DFT results

Q: What does OFR2 give for Co2AlSi in #225 (moments aligned ferromagnetically)?
A: The V/N is 11 Å^3/atom.